Relaxed structures from a DFT study of Ni on Fe's site at the 1/2⟨111⟩ edge dislocation in Fe (Im-3m)

They can include metastable forms and reference structures, such as a clean host or a free molecule. Learned potentials proposed many of the starting structures, and made any amorphous part.

The defect in the perfect supercell (Fe215Ni, net moment 483.9 μB), relaxed in RPBE with the first 40 atoms held:
216
Lattice="19.8285 0 0 9.9143 18.2137 3.5052 0 0 7.0104" pbc="T T T"
Fe 12.393 0 0
Fe 13.219 0 2.337
Fe 13.219 8.095 2.337
Fe 8.262 12.142 2.337
Fe 10.74 12.142 2.337
Fe 13.219 12.142 2.337
Fe 15.698 12.142 2.337
Fe 12.393 2.024 3.505
Fe 12.393 6.071 3.505
Fe 12.393 10.119 3.505
Fe 19.829 14.166 3.505
Fe 22.307 14.166 3.505
Fe 24.786 14.166 3.505
Fe 11.567 0 4.674
Fe 11.567 8.095 4.674
Fe 9.088 12.142 4.674
Fe 11.567 12.142 4.674
Fe 14.045 12.142 4.674
Fe 16.524 12.142 4.674
Fe 21.481 16.19 4.674
Fe 23.96 16.19 4.674
Fe 10.74 10.119 5.842
Fe 13.219 10.119 5.842
Fe 18.176 14.166 5.842
Fe 20.655 14.166 5.842
Fe 23.133 14.166 5.842
Fe 25.612 14.166 5.842
Fe 12.393 8.095 7.01
Fe 9.914 12.142 7.01
Fe 12.393 12.142 7.01
Fe 14.871 12.142 7.01
Fe 22.307 16.19 7.01
Fe 11.567 10.119 8.179
Fe 14.045 10.119 8.179
Fe 19.002 14.166 8.179
Fe 21.481 14.166 8.179
Fe 23.96 14.166 8.179
Fe 26.438 14.166 8.179
Fe 20.655 16.19 9.347
Fe 23.133 16.19 9.347
Fe 9.916 -0.001 0
Fe 14.87 -0.001 0
Fe 1.647 2.011 1.17
Fe 4.133 2.021 1.169
Fe 6.612 2.022 1.17
Fe 9.093 2.022 1.169
Fe 11.568 2.023 1.169
Fe 14.043 2.023 1.168
Fe 16.518 2.021 1.167
Fe 18.997 2.02 1.166
Fe 4.133 6.074 1.17
Fe 6.611 6.072 1.17
Fe 9.093 6.072 1.17
Fe 11.568 6.072 1.169
Fe 14.043 6.072 1.168
Fe 21.476 6.084 1.17
Fe 8.265 -0.002 2.337
Fe 10.742 -0.001 2.337
Fe 15.696 -0.002 2.337
Fe 3.309 4.047 2.349
Fe 5.789 4.047 2.34
Fe 8.268 4.047 2.34
Fe 10.743 4.047 2.338
Fe 13.218 4.048 2.336
Fe 15.693 4.048 2.336
Fe 18.172 4.047 2.332
Fe 20.65 4.048 2.327
Fe 5.787 8.099 2.336
Fe 8.264 8.096 2.337
Fe 10.742 8.096 2.337
Fe 15.696 8.097 2.337
Fe 18.172 8.099 2.337
Fe 20.65 8.107 2.341
Fe 23.134 8.099 2.334
Fe 18.176 12.144 2.337
Fe 20.654 12.145 2.337
Fe 2.478 2.018 3.505
Fe 4.958 2.022 3.506
Fe 7.44 2.022 3.507
Fe 9.917 2.023 3.506
Fe 14.869 2.023 3.504
Fe 17.346 2.022 3.503
Fe 19.828 2.023 3.503
Fe 4.958 6.072 3.507
Fe 7.44 6.072 3.507
Fe 9.917 6.072 3.506
Fe 14.869 6.072 3.505
Fe 17.346 6.073 3.504
Fe 19.828 6.072 3.504
Fe 22.307 6.076 3.504
Fe 7.437 10.12 3.505
Fe 9.915 10.119 3.505
Fe 14.871 10.12 3.505
Fe 17.349 10.12 3.506
Fe 19.827 10.124 3.507
Fe 22.307 10.126 3.505
Fe 24.787 10.124 3.504
Fe 9.914 14.164 3.506
Fe 12.393 14.163 3.505
Fe 14.872 14.163 3.505
Fe 17.351 14.165 3.505
Fe 27.264 14.165 3.506
Fe 9.913 18.211 3.505
Fe 12.393 18.206 3.505
Fe 14.872 18.211 3.505
Fe 17.353 18.211 3.505
Fe 27.262 18.211 3.505
Fe 9.09 -0.002 4.674
Fe 14.044 -0.001 4.673
Fe 16.521 -0.002 4.673
Fe 4.135 4.046 4.683
Fe 6.613 4.047 4.678
Fe 9.093 4.047 4.674
Fe 11.568 4.047 4.674
Fe 14.043 4.048 4.673
Fe 16.518 4.047 4.671
Fe 18.997 4.047 4.67
Fe 21.476 4.048 4.66
Fe 6.614 8.099 4.673
Fe 9.09 8.096 4.674
Fe 14.044 8.096 4.673
Fe 16.521 8.096 4.674
Fe 18.999 8.1 4.675
Fe 21.48 8.099 4.676
Fe 23.964 8.107 4.669
Fe 6.61 12.144 4.673
Fe 19.002 12.144 4.674
Fe 21.48 12.145 4.674
Fe 23.96 12.145 4.673
Fe 9.086 16.185 4.674
Fe 11.566 16.183 4.674
Fe 14.046 16.185 4.673
Fe 16.526 16.187 4.673
Fe 19.003 16.189 4.673
Fe 26.437 16.188 4.674
Fe 3.31 2.01 5.84
Fe 5.789 2.02 5.844
Fe 8.268 2.021 5.843
Fe 10.742 2.023 5.842
Fe 13.218 2.023 5.842
Fe 15.693 2.022 5.841
Fe 18.174 2.022 5.84
Fe 20.653 2.021 5.84
Fe 3.31 6.083 5.84
Fe 5.789 6.074 5.844
Fe 8.268 6.073 5.843
Fe 10.742 6.072 5.842
Fe 13.218 6.072 5.842
Fe 15.693 6.072 5.841
Fe 18.174 6.072 5.84
Fe 20.653 6.074 5.841
Fe 5.785 10.123 5.841
Fe 8.263 10.12 5.842
Fe 15.697 10.12 5.842
Fe 18.175 10.122 5.843
Fe 20.654 10.123 5.843
Fe 23.134 10.125 5.841
Fe 8.261 14.165 5.843
Fe 10.74 14.163 5.842
Fe 13.22 14.163 5.842
Fe 15.698 14.164 5.841
Fe 10.736 18.201 5.846
Fe 13.22 18.209 5.839
Fe 15.701 18.208 5.841
Fe 28.086 18.209 5.842
Ni 2.478 4.047 7.01
Fe 4.971 4.048 7.014
Fe 7.449 4.047 7.013
Fe 9.92 4.047 7.012
Fe 12.393 4.048 7.01
Fe 14.866 4.047 7.009
Fe 17.336 4.048 7.008
Fe 19.814 4.047 7.007
Fe 4.958 8.097 7.01
Fe 7.438 8.097 7.011
Fe 9.916 8.096 7.011
Fe 14.87 8.096 7.01
Fe 17.347 8.097 7.01
Fe 19.828 8.097 7.01
Fe 22.307 8.102 7.01
Fe 7.436 12.143 7.01
Fe 17.349 12.143 7.011
Fe 19.828 12.145 7.011
Fe 22.307 12.145 7.01
Fe 24.786 12.144 7.01
Fe 9.913 16.184 7.012
Fe 12.393 16.182 7.01
Fe 14.873 16.184 7.009
Fe 17.351 16.188 7.01
Fe 19.829 16.189 7.01
Fe 24.785 16.189 7.011
Fe 27.263 16.188 7.011
Fe 16.518 6.073 8.178
Fe 18.997 6.075 8.176
Fe 6.611 10.121 8.178
Fe 9.089 10.12 8.179
Fe 16.523 10.12 8.179
Fe 19 10.123 8.18
Fe 21.48 10.126 8.179
Fe 23.96 10.123 8.178
Fe 9.087 14.164 8.18
Fe 11.566 14.163 8.179
Fe 14.046 14.163 8.178
Fe 16.524 14.164 8.178
Fe 11.566 18.209 8.181
Fe 14.05 18.201 8.174
Fe 16.528 18.209 8.178
Fe 28.914 18.209 8.179
Fe 23.134 12.145 9.347
Fe 25.613 12.144 9.347
Fe 10.74 16.185 9.348
Fe 13.22 16.183 9.347
Fe 15.7 16.185 9.346
Fe 18.177 16.188 9.347
Fe 25.611 16.189 9.347
Fe 28.089 16.187 9.348
